First-principles data

Q: What does r2SCAN ΔSCF on r2SCAN+rVV10 geometries give for a surface Al atom (bonded to 3 O, and to Cl of the adsorbate; 0.3 Å above the adsorbate-free surface's top heavy atom) beside reacted SiMeCl3 (split into CH3Cl2Si (on Al and O) and Cl (on Al)) on bare alpha-Al2O3 (0001) (coverage 0.73 per nm²) (remark: its lab check passed, but had no case like this; other products may be lower)?
A: The Al 2p3/2 binding energy shift relative to the substrate peak is 0.17 eV, the Al 2p3/2 XPS shift due to initial-state effects, measured from the substrate's own peak is -0.13 eV and the final-state (screening) contribution to the Al 2p3/2 binding energy shift from the substrate line is 0.30 eV.